Simulation summary

[r2SCAN] InSn3Se4 (P4/mmm), neutral Se vacancy (next to 6 Sn), 32-atom cell: mean outward shift of the defect site's first shell of neighbours = -0.093 Å, largest shift of a host atom = 0.131 Å
[r2SCAN] Hf1 S1 Si1 (No. 129), neutral Hf-site vacancy (VHf), cell size N_atoms = 24: mean outward shift of the defect site's first shell of neighbours = 0.007 Å, largest shift of a host atom = 0.121 Å
[r2SCAN] Al6 Ca1 Cu6 (No. 12), neutral Al-site vacancy (VAl) (site 2 of 3), cell size N_atoms = 26: mean outward shift of the defect site's first shell of neighbours = -0.010 Å, largest shift of a host atom = 0.197 Å
[r2SCAN] Al1 As1 In2 P2 (No. 8), neutral Al-site vacancy (VAl) (next to 1 As and 3 P), cell size N_atoms = 36: mean outward shift of the defect site's first shell of neighbours = -0.591 Å, largest shift of a host atom = 2.271 Å
[r2SCAN] SrNi3Si2 (P63/mmc), neutral Ni-on-Si antisite, 36-atom cell: mean outward shift of the defect site's first shell of neighbours = 0.008 Å, largest shift of a host atom = 0.083 Å
[r2SCAN] Hf6C5 (R-3m), neutral C vacancy (3-fold site), 33-atom cell: mean outward shift of the defect site's first shell of neighbours = -0.112 Å, largest shift of a host atom = 0.134 Å
[r2SCAN] Sc6AlSn (P4/mmm), neutral Al-on-Sc antisite (next to 8 Sc and 4 Sn), 32-atom cell: mean outward shift of the defect site's first shell of neighbours = -0.062 Å, largest shift of a host atom = 0.099 Å
[r2SCAN] Mg8YAg4 (C2/m), neutral Ag vacancy, 26-atom cell: mean outward shift of the defect site's first shell of neighbours = -0.025 Å, largest shift of a host atom = 0.143 Å
[PBEsol] Co2 Ga1 Sc3 (No. 123), neutral Sc-site vacancy (VSc) (13-fold site), cell size N_atoms = 24: mean outward shift of the defect site's first shell of neighbours = -0.103 Å, largest shift of a host atom = 0.315 Å
[r2SCAN+D3(BJ)] Hf1 S2 Ta1 Te2 (No. 156), neutral Te-site vacancy (VTe) (next to 3 Ta), cell size N_atoms = 24: mean outward shift of the defect site's first shell of neighbours = 0.358 Å, largest shift of a host atom = 0.442 Å
[r2SCAN] Ta2MoSi2C5 (P3m1), neutral Si vacancy (site 2 of 2), 40-atom cell: mean outward shift of the defect site's first shell of neighbours = 0.166 Å, largest shift of a host atom = 0.178 Å
[r2SCAN] Ca2 Pd2 Si1 (No. 43), neutral Si-on-Pd antisite defect (SiPd), cell size N_atoms = 30: mean outward shift of the defect site's first shell of neighbours = -0.018 Å, largest shift of a host atom = 0.185 Å
[r2SCAN+D3(BJ)] Au1 In1 Te2 (No. 60), neutral In-site vacancy (VIn), cell size N_atoms = 32: mean outward shift of the defect site's first shell of neighbours = -0.325 Å, largest shift of a host atom = 1.179 Å
[PBEsol] Bi2 Ca1 O8 Ru1 (No. 10), neutral Bi-site vacancy (VBi), cell size N_atoms = 24: mean outward shift of the defect site's first shell of neighbours = 0.277 Å, largest shift of a host atom = 0.712 Å
[r2SCAN] Ba1 Br2 F8 (No. 82), neutral Ba-site vacancy (VBa) (12-fold site), cell size N_atoms = 44: mean outward shift of the defect site's first shell of neighbours = 0.302 Å, largest shift of a host atom = 0.502 Å
[r2SCAN] Ge1 Si1 (No. 5), neutral Ge-site vacancy (VGe) (site 2 of 3), cell size N_atoms = 30: mean outward shift of the defect site's first shell of neighbours = -0.240 Å, largest shift of a host atom = 0.347 Å
[HSE06] Pb4 Se1 Te3 (No. 6), neutral Se-on-Te antisite defect (SeTe) (site 1 of 3), cell size N_atoms = 32: mean outward shift of the defect site's first shell of neighbours = -0.074 Å, largest shift of a host atom = 0.145 Å
[r2SCAN] As5 Ga3 In5 Sb3 (No. 8), neutral As-on-Sb antisite defect (AsSb) (site 1 of 3), cell size N_atoms = 48: mean outward shift of the defect site's first shell of neighbours = -0.149 Å, largest shift of a host atom = 0.155 Å
[r2SCAN] Cu5 Si1 (No. 189), neutral Cu-site vacancy (VCu) (next to 9 Cu and 3 Si), cell size N_atoms = 36: mean outward shift of the defect site's first shell of neighbours = -0.032 Å, largest shift of a host atom = 0.036 Å
[r2SCAN] Mg2 Rh1 Zr1 (No. 216), neutral Mg-site vacancy (VMg) (next to 4 Mg and 4 Zr), cell size N_atoms = 32: mean outward shift of the defect site's first shell of neighbours = -0.279 Å, largest shift of a host atom = 0.745 Å
[r2SCAN] Zn2SnSi2O8 (C2/m), neutral Sn-on-Zn antisite, 26-atom cell: mean outward shift of the defect site's first shell of neighbours = 0.162 Å, largest shift of a host atom = 0.427 Å
[r2SCAN] Ag4Cu3 (R-3m), neutral Cu vacancy (next to 3 Ag and 9 Cu), 28-atom cell: mean outward shift of the defect site's first shell of neighbours = -0.029 Å, largest shift of a host atom = 0.065 Å
[PBEsol] EuZn (P4/mmm), neutral Eu-on-Zn antisite, 32-atom cell: mean outward shift of the defect site's first shell of neighbours = 0.156 Å, largest shift of a host atom = 0.163 Å
[r2SCAN] Au12CuIn3 (P4/mmm), neutral In-on-Au antisite (site 1 of 5), 32-atom cell: mean outward shift of the defect site's first shell of neighbours = 0.009 Å, largest shift of a host atom = 0.059 Å